DFT results

We ran DFT (r2SCAN) on LaYZn2As2O2 (space group P4mm) and found that its largest phonon frequency in the Brillouin zone is 559 cm-1, its highest zone-centre LO frequency is 544 cm-1, its mean phonon frequency is 206 cm-1, its Debye temperature θD from the average phonon frequency is 394 K, its maximum phonon gap is 49 cm-1 and its zero-point vibrational energy is 38.2 meV/atom.

We ran r²SCAN+rVV10 on BiAl2Se4 (space group #126) and found that its largest phonon frequency in the Brillouin zone is 449 cm-1, its mean phonon frequency is 181 cm-1, its Debye temperature θD from the average phonon frequency is 348 K, its maximum phonon gap is 81 cm-1, its zero-point vibrational energy is 33.7 meV/atom and its constant-volume specific heat capacity at 298 K is 0.277 kJ/(kg K).

We ran DFT (r2SCAN) on Sc2Pd3Cu (space group #164) and found that its largest phonon frequency in the Brillouin zone is 264 cm-1.

When RbYbO2 (space group #166) is calculated with DFT (r2SCAN), the largest phonon frequency in the Brillouin zone is 499 cm-1, the highest zone-centre LO frequency is 489 cm-1, the mean phonon frequency is 239 cm-1, the Debye temperature θD from the average phonon frequency is 458 K, the maximum phonon gap is 58 cm-1 and the zero-point vibrational energy is 44.4 meV/atom.

We ran r²SCAN+rVV10 on AgIn2SbTe2 (space group #119) (remark: may be too low, without LO-TO splitting) and found that its largest phonon frequency in the Brillouin zone is 190 cm-1.

When Gd3NbO7 (space group P-1) is calculated with DFT (r2SCAN), the largest phonon frequency in the Brillouin zone is 850 cm-1, the mean phonon frequency is 315 cm-1, the Debye temperature θD from the average phonon frequency is 604 K, the maximum phonon gap is 13 cm-1, the zero-point vibrational energy is 58.5 meV/atom and the constant-volume specific heat capacity at 298 K is 0.326 kJ/(kg K).

We ran DFT (r2SCAN) on CuRuF7 (space group Imma) and found that its largest phonon frequency in the Brillouin zone is 740 cm-1, its highest zone-centre LO frequency is 740 cm-1, its mean phonon frequency is 298 cm-1, its Debye temperature θD from the average phonon frequency is 571 K, its maximum phonon gap is 87 cm-1 and its zero-point vibrational energy is 55.4 meV/atom.

When TiIrZnAl (space group F-43m) is calculated with DFT (r2SCAN), the largest phonon frequency in the Brillouin zone is 366 cm-1, the highest zone-centre LO frequency is 303 cm-1, the mean phonon frequency is 202 cm-1, the Debye temperature θD from the average phonon frequency is 388 K, the maximum phonon gap is 72 cm-1 and the zero-point vibrational energy is 37.6 meV/atom.

When Cs2Li2TiO4 (space group #2) is calculated with DFT (r2SCAN), the largest phonon frequency in the Brillouin zone is 799 cm-1, the highest zone-centre LO frequency is 799 cm-1, the mean phonon frequency is 313 cm-1, the Debye temperature θD from the average phonon frequency is 601 K, the maximum phonon gap is 68 cm-1 and the zero-point vibrational energy is 58.3 meV/atom.

When Cu2GaAlTe4 (space group #82) is calculated with r²SCAN+rVV10, the largest phonon frequency in the Brillouin zone is 320 cm-1, the highest zone-centre LO frequency is 318 cm-1, the mean phonon frequency is 147 cm-1, the Debye temperature θD from the average phonon frequency is 282 K, the maximum phonon gap is 86 cm-1 and the zero-point vibrational energy is 27.4 meV/atom.

When lithium peroxide (space group #12) is calculated with DFT (r2SCAN), the largest phonon frequency in the Brillouin zone is 879 cm-1, the mean phonon frequency is 413 cm-1, the Debye temperature θD from the average phonon frequency is 793 K, the maximum phonon gap is 142 cm-1, the zero-point vibrational energy is 76.9 meV/atom and the constant-volume specific heat capacity at 298 K is 1.56 kJ/(kg K).

We ran DFT (r2SCAN) on Re3As7 (space group #229) and found that its largest phonon frequency in the Brillouin zone is 273 cm-1, its mean phonon frequency is 179 cm-1, its Debye temperature θD from the average phonon frequency is 343 K, its maximum phonon gap is 0 cm-1, its zero-point vibrational energy is 33.3 meV/atom and its constant-volume specific heat capacity at 298 K is 0.215 kJ/(kg K).

When cobalt metastannate (space group #148) is calculated with r²SCAN+U, the largest phonon frequency in the Brillouin zone is 651 cm-1, the mean phonon frequency is 351 cm-1, the Debye temperature θD from the average phonon frequency is 673 K, the maximum phonon gap is 23 cm-1, the zero-point vibrational energy is 65.2 meV/atom and the constant-volume specific heat capacity at 298 K is 0.427 kJ/(kg K).

We ran r²SCAN+U on MgFe(CO3)2 (space group #2) and found that its largest phonon frequency in the Brillouin zone is 1584 cm-1, its highest zone-centre LO frequency is 1584 cm-1, its mean phonon frequency is 579 cm-1, its Debye temperature θD from the average phonon frequency is 1111 K, its maximum phonon gap is 285 cm-1 and its zero-point vibrational energy is 107.7 meV/atom.

We ran DFT (r2SCAN) on hexagonal YGaO3 (space group #185) and found that its largest phonon frequency in the Brillouin zone is 729 cm-1, its highest zone-centre LO frequency is 729 cm-1, its mean phonon frequency is 348 cm-1, its Debye temperature θD from the average phonon frequency is 668 K, its maximum phonon gap is 8 cm-1 and its zero-point vibrational energy is 64.8 meV/atom.

When Sr2InNbO6 (space group P21/c) is calculated with DFT (r2SCAN), the largest phonon frequency in the Brillouin zone is 792 cm-1, the mean phonon frequency is 306 cm-1, the Debye temperature θD from the average phonon frequency is 586 K, the maximum phonon gap is 109 cm-1, the zero-point vibrational energy is 56.8 meV/atom and the constant-volume specific heat capacity at 298 K is 0.424 kJ/(kg K).

When Cu2MgSe2 (space group #166) is calculated with DFT (r2SCAN), the largest phonon frequency in the Brillouin zone is 346 cm-1, the highest zone-centre LO frequency is 341 cm-1, the mean phonon frequency is 141 cm-1, the Debye temperature θD from the average phonon frequency is 271 K, the maximum phonon gap is 22 cm-1 and the zero-point vibrational energy is 26.3 meV/atom.

When EuPSe3 (space group #14) is calculated with r²SCAN+rVV10, the largest phonon frequency in the Brillouin zone is 473 cm-1, the mean phonon frequency is 171 cm-1, the Debye temperature θD from the average phonon frequency is 329 K, the maximum phonon gap is 140 cm-1, the zero-point vibrational energy is 31.8 meV/atom and the constant-volume specific heat capacity at 298 K is 0.274 kJ/(kg K).

When sodium orthoplumbate (space group #2) is calculated with DFT (r2SCAN), the largest phonon frequency in the Brillouin zone is 612 cm-1, the highest zone-centre LO frequency is 612 cm-1, the mean phonon frequency is 255 cm-1, the Debye temperature θD from the average phonon frequency is 490 K, the maximum phonon gap is 128 cm-1 and the zero-point vibrational energy is 47.5 meV/atom.

We ran DFT (r2SCAN) on SrAl2(P2O7)2 (space group #2) and found that its largest phonon frequency in the Brillouin zone is 1306 cm-1, its highest zone-centre LO frequency is 1305 cm-1, its mean phonon frequency is 538 cm-1, its Debye temperature θD from the average phonon frequency is 1031 K, its maximum phonon gap is 144 cm-1 and its zero-point vibrational energy is 100.0 meV/atom.

Experimentally, HfCo2 (Fd-3m) has a Debye temperature of 368 K (from elastic constants). When C15 HfCo2 (space group Fd-3m) is calculated with DFT (r2SCAN), the largest phonon frequency in the Brillouin zone is 343 cm-1, the mean phonon frequency is 180 cm-1, the Debye temperature θD from the average phonon frequency is 346 K, the maximum phonon gap is 0 cm-1, the zero-point vibrational energy is 33.5 meV/atom and the constant-volume specific heat capacity at 298 K is 0.235 kJ/(kg K).

We ran DFT (r2SCAN) on BaSc(BO3)2 (space group #148) (remark: has imaginary modes; may be too low, without LO-TO splitting) and found that its largest phonon frequency in the Brillouin zone is 1271 cm-1.

When Sr3AgSbO6 (space group #167) is calculated with DFT (r2SCAN), the largest phonon frequency in the Brillouin zone is 633 cm-1, the mean phonon frequency is 274 cm-1, the Debye temperature θD from the average phonon frequency is 525 K, the maximum phonon gap is 24 cm-1, the zero-point vibrational energy is 50.9 meV/atom and the constant-volume specific heat capacity at 298 K is 0.392 kJ/(kg K).

When copper gallium sulfide (space group #31) is calculated with DFT (r2SCAN) (remark: may be too low, without LO-TO splitting), the largest phonon frequency in the Brillouin zone is 418 cm-1.